Calculated properties

Formula & Case & Method & Remark & Result \\
\hline
Cl on O's site in amorphous In-Ga oxide (In:Ga = 1:1) & at an O site originally bonded to Ga at 1.85 Å, Ga at 1.88 Å, Ga at 2.04 Å & HISS & a learned potential made the glass; not checked against measurements; one site in one model; the ion has left its site, so it's more like an interstitial near a neutral vacancy; includes a lasting rearrangement of the glass & trap depth E_c − E_t (+/-) -0.65 eV \\
bare C54-phase TiSi2(001) & Cl atom (bonded to Hf) of intact adsorbed HfCl4, coverage 0.64 per nm² & r²SCAN+rVV10 & the thin slab distorts; the surface is metastable, as it has a lower form; partly dissociated, with a bond stretched by over 18% & d(Cl–Hf) 2.38 Å; vertical position with respect to the top non-H surface atom prior to adsorption 3.5 Å \\